DFT results

With PBEsol, we obtain for V_Ta^{0} in cubic TaWMo2 (Fm-3m, no. 225) (32 atoms/cell) a density of states within about 0.4 eV of the Fermi energy of 0.637 states/eV per atom. Calculations on V_C^{0} (site 1 of 2) in monoclinic Si5C3Ge2 (C2, no. 5) (30-atom supercell, referenced to the pure elements) with LDA (remark: doubtful: it includes the strain energy of another functional's geometry) yield a ΔEf of 2.4 eV. Calculations on a neutral O vacancy (site 3 of 4) in YScSi2O7 (C2) (33-atom cell, from the pure elements) with MACE-MPA-0 (machine-learned potential) yield a ΔEf of 6.0 eV. With AM05, we obtain for tetragonal CoCu (P4/mmm, no. 123) (remark: doubtful: it includes the strain energy of another functional's geometry) a mixing enthalpy (reference states: Co and Cu, both in space group Fm-3m) of 184.2 meV atom⁻¹. Calculations on monoclinic MgZnO2 (Cm, no. 8) with MACE-MPA-0 (machine-learned potential) yield a ΔEf of -2.2 eV atom⁻¹. Calculations on hexagonal WSiC2 (P6_3mc, no. 186) with PBE yield a density of states within about 0.2 eV of the Fermi energy of 0.464 states/eV per atom, an isotropic shear modulus μ (Hill approximation) of 98.53 GPa, a Hill Young's modulus EH of 257.2 GPa, a c11 of 388.6 GPa, a c12 of 132.0 GPa and a c13 of 121.1 GPa. With PBE, we obtain for a (001)-oriented surface of orthorhombic Ag2PdSn (Pmmn, no. 59) (slab thickness = 10.3 Å) (remark: doubtful: it includes the strain energy of another functional's geometry) a surface formation energy of 0.7 J/m2. Calculations on a (111)-oriented surface of antifluorite potassium sulfide (slab thickness = 17.0 Å) with r²SCAN yield an IP of 3.3 eV. Calculations on a (110)-oriented surface of thortveitite-type magnesium pyroarsenate (C2/m, no. 12) (slab thickness = 10.2 Å) with PBEsol yield a surface formation energy of 0.5 J/m2. With AM05, we obtain for Mg substituting for Sn in Si2GeSn (P-4m2) (under +2% of biaxial strain in the (001) plane, 25% Mg) a maximum local spin moment of 0.001 μ_B. Calculations on β-GaS (P63/mmc) with r2SCAN+D3(BJ) yield a me* of 0.57 m_0. With PBEsol, we obtain for orthorhombic Au6SnGe (Pmm2, no. 25) a density of states within about 0.4 eV of the Fermi energy of 0.295 states/eV per atom.